Calculated properties

| crystal | symmetry | theory | result |
|---|---|---|---|
| SrZn<sub>2</sub> | I4<sub>1</sub>/amd, #141 | HSE06 | calculated energy band gap 0.00 eV |
| In<sub>3</sub>GaTeSe<sub>2</sub>S | Pm, #6 | r2SCAN | volume per atom 27.5 Å3/atom |